{"compound": "hydroxylated hexagonal La2O3(0001), with 10.0 OH per nm²", "system": "reaction O-ZrCl3* + H2O → O-ZrCl2(OH)* + HCl (co-reactant's ligand exchange; following O-H* + ZrCl4 → O-ZrCl3* + HCl; the grafted Zr is bonded to one O and two OH of the surface), 1.20 nm² cell", "method": "transition-state theory on ωB97M-V//r2SCAN+rVV10", "remark": "r2SCAN+rVV10 missed its lab check on barriers; the barrier may be largely the molecule's release from another site; the products lie above the transition state", "log10 k (s⁻¹) for barrier crossing from the adsorbed state, 400 °C": 7.1}
{"compound": "bare InN(0001)-2×2 surface with In adatoms", "system": "reaction CH4(g) → CH3* + H* (dissociative adsorption; CH3 goes to the In rest atom and H to the In adatom) at an adatom and the nearest rest atom (bare In and bare In), 1.30 nm² surface cell", "method": "transition-state theory on r2SCAN+rVV10", "remark": "this method missed its lab check on barriers; its electronic state is in doubt; the path was followed in a higher electronic state; the surface has already gained unpaired spins", "log10 k (s⁻¹) for barrier crossing from the adsorbed state, 400 °C": -0.4, "log10 k (s⁻¹) for barrier crossing from the adsorbed state, 550 °C": 1.7, "log10 k (s⁻¹) for barrier crossing from the adsorbed state, 700 °C": 3.3}
{"compound": "amorphous AlF3", "system": "ligand transfer F* + AlH(CH3)2 → H* + AlF(CH3)2, which hands H to a top Al atom (originally bonded to 5 F), 1.39 nm² cell", "method": "transition-state theory on RPBE//r2SCAN+rVV10", "remark": "r2SCAN+rVV10 missed its lab check on barriers; a higher saddle may lie on the way; one site of one small amorphous model; the barrier may be largely the molecule's release from another site; the products lie above the transition state", "log10 k (k in s⁻¹) at 150 °C, starting from the adsorbed state": 4.5, "log10 k (k in s⁻¹) at 250 °C, starting from the adsorbed state": 6.1, "log10 k (k in s⁻¹) at 350 °C, starting from the adsorbed state": 7.3}
{"compound": "TiN(111) with a full monolayer of NH in the next-layer N positions", "system": "reaction N-H* + SiH2Cl2 → N-SiH2Cl* + HCl (first ligand exchange), 0.93 nm² surface cell", "method": "transition-state theory on rev-vdW-DF2//r2SCAN+rVV10", "remark": "r2SCAN+rVV10 missed its lab check on barriers", "log10 k (s⁻¹) for barrier crossing from the adsorbed state, 300 °C": 7.2, "log10 k (s⁻¹) for barrier crossing from the adsorbed state, 400 °C": 7.8}
{"compound": "RuAl(110) with 4.0 F per nm² on its terrace", "system": "etch step *RuF3 + *F → RuF4(g) (the Ru is an adatom, and takes F from the terrace), 1.00 nm² surface cell", "method": "transition-state theory on r2SCAN+rVV10", "remark": "not checked against measurements; r2SCAN+rVV10's magnetism here may be an artefact; the products lie above the transition state", "log10 k for crossing the barrier at 25 °C (k in s⁻¹)": -5.9, "log10 k for crossing the barrier at 250 °C (k in s⁻¹)": 2.1, "log10 k for crossing the barrier at 600 °C (k in s⁻¹)": 6.3}
{"compound": "α-cristobalite SiO2(101) with 4.9 single silanols per nm²", "system": "reaction O-AlMe(OiPr)* + N2H4 → O-Al(OiPr)(NHNH2)* + CH4 (co-reactant's ligand exchange; following O-H* + AlMe2(OiPr) → O-AlMe(OiPr)* + CH4; the grafted Al is bonded to one O and one OH of the surface), 1.63 nm² cell", "method": "transition-state theory on HSE06-D3(BJ)//r2SCAN+rVV10", "remark": "r2SCAN+rVV10 missed its lab check on barriers", "log10 k for the surface reaction of the adsorbed reactant (k in s⁻¹, 400 °C)": 2.2}
{"compound": "OH-terminated anatase TiO2(001) with 4.7 terminal OH groups per nm²", "system": "reaction O-Ti(OiPr)3* → O-Ti(OH)(OiPr)2* + MeCH=CH2 (alkene elimination; following O-H* + Ti(OiPr)4 → O-Ti(OiPr)3* + iPrOH; the grafted Ti is bonded to one O and one OH of the surface), 1.28 nm² surface cell", "method": "transition-state theory on r2SCAN+rVV10", "remark": "not checked against measurements; the forward barrier counts from a state in which a bond has already changed", "common logarithm of the rate constant in s⁻¹ for going from an intermediate over the barrier at 100 °C": -9.6, "common logarithm of the rate constant in s⁻¹ for going from an intermediate over the barrier at 200 °C": -4.8, "common logarithm of the rate constant in s⁻¹ for going from an intermediate over the barrier at 300 °C": -1.6, "common logarithm of the rate constant in s⁻¹ for going from an intermediate over the barrier at 400 °C": 0.7}
{"compound": "(100)-oriented LiF surface", "system": "ligand transfer F* + SiCl(CH3)3 → Cl* + SiF(CH3)3, which hands Cl to a top Li atom (originally bonded to 5 F), 1.18 nm² surface cell", "method": "transition-state theory on ωB97M-V//r2SCAN+rVV10", "remark": "r2SCAN+rVV10 missed its lab check on barriers; the products lie above the transition state", "log10 k (k in s⁻¹) at 150 °C, starting from the adsorbed state": -3.4, "log10 k (k in s⁻¹) at 250 °C, starting from the adsorbed state": -0.3, "log10 k (k in s⁻¹) at 350 °C, starting from the adsorbed state": 1.8}
{"compound": "(10-10)-oriented β-Si3N4 covered by NH2 and NH species at respective areal densities of 4.5 and 4.5 per nm²", "system": "etch step (*N)2SiF2 + HF(g) + HF(g) → (*N)SiF3 + *NH + HF(g) (HF breaking the Si-N back bond, with a second HF as the proton's relay; once the site has reacted with 1 HF), 1.32 nm² surface cell", "method": "transition-state theory on HSE06-D3(BJ)//r2SCAN+rVV10", "remark": "r2SCAN+rVV10 missed its lab check on barriers; a higher saddle may lie on the way; a proton is already shared or passed in the adsorbed state", "log₁₀ of the surface reaction rate constant k (s⁻¹) from the adsorbed state at 25 °C": -24.2, "log₁₀ of the surface reaction rate constant k (s⁻¹) from the adsorbed state at 250 °C": -8.3, "log₁₀ of the surface reaction rate constant k (s⁻¹) from the adsorbed state at 600 °C": 0.1}
{"compound": "Si0.5Ge0.5(100)-(2×1), with one Cl on each dimer atom", "system": "etch step (*Ge)GeCl3 + *Si-Cl → *Ge-*Si + GeCl4(g), where the two that stay were already bonded before the step (GeCl4 leaving, with a neighbour's Cl; once the site has reacted with 2 HCl), at the Ge that starts bonded to Cl at 2.15, Cl at 2.15, Cl at 2.16 and Ge at 2.49 Å, whose 2.49 Å bond breaks, 1.22 nm² cell", "method": "transition-state theory on HSE06-D3(BJ)//r2SCAN+rVV10 with a ωB97M-V cluster correction", "remark": "r2SCAN+rVV10 missed its lab check on barriers; includes the strain of a crowded layer; its electronic state is in doubt; one random arrangement of the alloy; the products lie above the transition state", "log₁₀ k at 25 °C (barrier crossing, k in s⁻¹)": -19.9, "log₁₀ k at 250 °C (barrier crossing, k in s⁻¹)": -5.3, "log₁₀ k at 600 °C (barrier crossing, k in s⁻¹)": 2.5}
{"compound": "hydrogen-terminated germanium (111) with one Ge-H bond per top-layer atom", "system": "etch step (*Ge)2Ge(OH)2 + H2O(g) + H2O(g) → (*Ge)Ge(OH)3 + *GeH + H2O(g) (H2O breaking the Ge-Ge back bond, with a second H2O as the proton's relay; once the site has reacted with 1 H2O), 1.25 nm² surface cell", "method": "transition-state theory on HSE06-D3(BJ)//r2SCAN+rVV10", "remark": "r2SCAN+rVV10 missed its lab check on barriers", "log₁₀ of the surface reaction rate constant k (s⁻¹) from the adsorbed state at 25 °C": -20.3, "log₁₀ of the surface reaction rate constant k (s⁻¹) from the adsorbed state at 250 °C": -6.5, "log₁₀ of the surface reaction rate constant k (s⁻¹) from the adsorbed state at 600 °C": 0.8}
{"compound": "α-Al2O3(0001) hydroxylated to 15.3 bridging OH/nm²", "system": "reaction OH* + N2H4 → NHNH2* + H2O (surface group's replacement), 1.37 nm² supercell", "method": "transition-state theory on RPBE//r2SCAN+rVV10", "remark": "not checked against measurements; a higher saddle may lie on the way; the product isn't quite the equation's", "log10 k for the surface reaction of the adsorbed reactant (k in s⁻¹, 100 °C)": -17.9, "log10 k for the surface reaction of the adsorbed reactant (k in s⁻¹, 200 °C)": -11.2, "log10 k for the surface reaction of the adsorbed reactant (k in s⁻¹, 300 °C)": -6.9}
{"compound": "clean InAs(110)", "system": "etch step Br2(g) → Br (on 1 As) + Br (on 1 In) (Br2 breaking its Br-Br bond), 1.57 nm² surface cell", "method": "transition-state theory on r2SCAN+rVV10", "remark": "not checked against measurements; a barrierless path may exist; the saddle may be that of another motion", "log₁₀ of the surface reaction rate constant k (s⁻¹) from the adsorbed state at 25 °C": 11.4, "log₁₀ of the surface reaction rate constant k (s⁻¹) from the adsorbed state at 250 °C": 11.8, "log₁₀ of the surface reaction rate constant k (s⁻¹) from the adsorbed state at 600 °C": 12.1}
{"compound": "hydroxylated monoclinic HfO2(-111), with 2.3 terminal OH, 2.3 bridging OH and 2.3 H2O per nm²", "system": "reaction O-H* + TiCl4 → O-TiCl3* + HCl (first ligand exchange), 1.31 nm² cell", "method": "transition-state theory on r2SCAN+rVV10", "remark": "this method missed its lab check on barriers; a lower path may exist; other bonds change too", "log10 k for the surface reaction of the adsorbed reactant (k in s⁻¹, 100 °C)": 0.5, "log10 k for the surface reaction of the adsorbed reactant (k in s⁻¹, 200 °C)": 3.0, "log10 k for the surface reaction of the adsorbed reactant (k in s⁻¹, 300 °C)": 4.7, "log10 k for the surface reaction of the adsorbed reactant (k in s⁻¹, 400 °C)": 5.8}
{"compound": "Ta(110) with 3.3 Br/nm² on the terrace", "system": "etch step *TaBr + *Br → TaBr2(g) (the Ta is an adatom, and takes Br from the terrace), 1.23 nm² surface cell", "method": "transition-state theory on r2SCAN+rVV10", "remark": "not checked against measurements; the products lie above the transition state; the saddle may be that of another motion", "log10 k for crossing the barrier at 25 °C (k in s⁻¹)": 3.0, "log10 k for crossing the barrier at 250 °C (k in s⁻¹)": 7.2, "log10 k for crossing the barrier at 600 °C (k in s⁻¹)": 9.5}
{"compound": "otherwise bare InP(110)", "system": "reaction AsHC(CH3)3* → AsH* + H* + CH2C(CH3)2(g) (β-hydride elimination; the group's β H atom goes to a surface P atom that is bonded to its site) at two bonded surface atoms (In-AsHC(CH3)3 and P-H), 1.47 nm² surface cell", "method": "transition-state theory on HSE06-D3(BJ)//r2SCAN+rVV10", "remark": "not checked against measurements; a lower path may exist", "log10 k (k in s⁻¹) at 400 °C": -5.6, "log10 k (k in s⁻¹) at 550 °C": -1.9, "log10 k (k in s⁻¹) at 700 °C": 0.7}
{"compound": "Si(100)-(2×1) slab fully I-capped at the dimers, one I per dimer atom", "system": "etch step (*Si)2(*SiI)SiI → the surface without it + SiI2(g) (SiI2 leaving, with its neighbour's I), 1.18 nm² surface cell", "method": "transition-state theory on HSE06-D3(BJ)//r2SCAN+rVV10", "remark": "r2SCAN+rVV10 missed its lab check on barriers; for the first to leave a perfect terrace; includes the strain of a crowded layer; the products lie above the transition state; the saddle may be that of another motion", "log10 k for crossing the barrier at 25 °C (k in s⁻¹)": -61.8, "log10 k for crossing the barrier at 250 °C (k in s⁻¹)": -28.9, "log10 k for crossing the barrier at 600 °C (k in s⁻¹)": -11.4}
{"compound": "bare wurtzite ZnO(10-10)", "system": "reaction MeOH → OMe* + H* (dissociative adsorption), 1.34 nm² cell", "method": "transition-state theory on HSE06-D3(BJ)//r2SCAN+rVV10", "remark": "r2SCAN+rVV10 missed its lab check on barriers", "log10 k (s⁻¹) for barrier crossing from the adsorbed state, 100 °C": 6.5, "log10 k (s⁻¹) for barrier crossing from the adsorbed state, 200 °C": 8.0, "log10 k (s⁻¹) for barrier crossing from the adsorbed state, 300 °C": 8.9, "log10 k (s⁻¹) for barrier crossing from the adsorbed state, 400 °C": 9.6}
{"compound": "otherwise bare AlN(10-10)", "system": "reaction Ga(CH3)2* + H* → GaCH3* + CH4(g) (elimination from an adsorbed fragment; the group's CH3 leaves with the other site's H) at two bonded surface atoms (Al-H and N-Ga(CH3)2), 1.23 nm² surface cell", "method": "transition-state theory on rev-vdW-DF2//r2SCAN+rVV10", "remark": "not checked against measurements; the forward barrier counts from a state in which a bond has already changed; the surface rearranged as it relaxed", "common logarithm of the rate constant in s⁻¹ for going from an intermediate over the barrier at 1100 °C": 8.4, "common logarithm of the rate constant in s⁻¹ for going from an intermediate over the barrier at 1350 °C": 9.2, "common logarithm of the rate constant in s⁻¹ for going from an intermediate over the barrier at 1600 °C": 9.9}
{"compound": "otherwise bare AlSb(110)", "system": "reaction H* + H* → H2(g) (recombinative desorption) at two bonded surface atoms (Al-H and Sb-H), 1.61 nm² surface cell", "method": "transition-state theory on rev-vdW-DF2//r2SCAN+rVV10", "remark": "r2SCAN+rVV10 missed its lab check on barriers", "log10 k (k in s⁻¹) at 400 °C": 6.5, "log10 k (k in s⁻¹) at 550 °C": 7.7, "log10 k (k in s⁻¹) at 700 °C": 8.5}
{"compound": "fluorinated monoclinic ZrO2(-111), with 18.0 F per nm²", "system": "ligand transfer F* + AlH(CH3)2 → H* + AlF(CH3)2, which hands H to a top Zr atom (originally bonded to 5 F and 3 O), 1.33 nm² cell", "method": "transition-state theory on rev-vdW-DF2//r2SCAN+rVV10", "remark": "r2SCAN+rVV10 missed its lab check on barriers; a higher saddle may lie on the way; a lower path may exist; the products lie above the transition state; the saddle may be that of another motion; the starting site has a lower form; the surface is metastable, as it has a lower form", "log10 k (k in s⁻¹) at 150 °C, starting from the adsorbed state": 4.5, "log10 k (k in s⁻¹) at 250 °C, starting from the adsorbed state": 6.0, "log10 k (k in s⁻¹) at 350 °C, starting from the adsorbed state": 7.0}
{"compound": "Cl/Ge(001)-(2×1)", "system": "reaction Sn (second layer) + Ge (top layer) → Sn (top layer) + Ge (second layer) (direct exchange between the top two layers; the two bonded atoms swap places directly, with no adatom or vacancy to help), 2.56 nm² surface cell", "method": "transition-state theory on RPBE//r2SCAN+rVV10", "remark": "not checked against measurements; a structure isn't fully relaxed; this method's largest rise lies between other states", "log10 k (k in s⁻¹) at 300 °C": 1.1, "log10 k (k in s⁻¹) at 400 °C": 3.1, "log10 k (k in s⁻¹) at 500 °C": 4.5}
{"compound": "2×1-reconstructed diamond(001) surface, otherwise fully H-terminated", "system": "reaction NH2* → NH* + H* (decomposition of an adsorbed fragment; the group's H moves to a surface C atom that is bonded to its site) at the two atoms of one dimer (C-NH2 and bare C), 1.01 nm² surface cell", "method": "transition-state theory on ωB97M-V//r2SCAN+rVV10", "remark": "r2SCAN+rVV10 missed its lab check on barriers", "lg(k/s⁻¹), path start → TS, at 700 °C": 5.0, "lg(k/s⁻¹), path start → TS, at 900 °C": 6.4, "lg(k/s⁻¹), path start → TS, at 1100 °C": 7.4}
{"compound": "(111)-oriented BaF2 surface", "system": "ligand transfer F* + AlCl(CH3)2 → CH3* + AlFCl(CH3), which hands CH3 to a top Ba atom (originally bonded to 7 F), 1.48 nm² surface cell", "method": "transition-state theory on RPBE//r2SCAN+rVV10", "remark": "r2SCAN+rVV10 missed its lab check on barriers; a higher saddle may lie on the way; a lower path may exist", "log10 k (k in s⁻¹) at 150 °C, starting from the adsorbed state": -18.1, "log10 k (k in s⁻¹) at 250 °C, starting from the adsorbed state": -12.1, "log10 k (k in s⁻¹) at 350 °C, starting from the adsorbed state": -8.0}
{"compound": "clean rutile GeO2(110) surface", "system": "etch step SOCl2(g) → Cl (on 1 Ge) + SOCl (on 1 Ge and 1 O) (SOCl2 breaking its S-Cl bond), 1.07 nm² surface cell", "method": "transition-state theory on r2SCAN+rVV10", "remark": "not checked against measurements; sensitive to the slab's thickness", "log₁₀ of the surface reaction rate constant k (s⁻¹) from the adsorbed state at 25 °C": 10.6, "log₁₀ of the surface reaction rate constant k (s⁻¹) from the adsorbed state at 250 °C": 11.4, "log₁₀ of the surface reaction rate constant k (s⁻¹) from the adsorbed state at 600 °C": 11.8}
{"compound": "W(110) with 0.9 F/nm² on the terrace", "system": "etch step *WF5 + *F → WF6(g) (the W is an adatom, and takes F from the terrace), 1.13 nm² surface cell", "method": "transition-state theory on rev-vdW-DF2//r2SCAN+rVV10", "remark": "not checked against measurements; a higher saddle may lie on the way; its electronic state is in doubt; the initial surface has a lower form; the path was followed in a higher electronic state; the products lie above the transition state; the saddle may be that of another motion; this method's largest rise lies between other states", "log10 k for crossing the barrier at 25 °C (k in s⁻¹)": -18.8, "log10 k for crossing the barrier at 250 °C (k in s⁻¹)": -5.1, "log10 k for crossing the barrier at 600 °C (k in s⁻¹)": 2.1}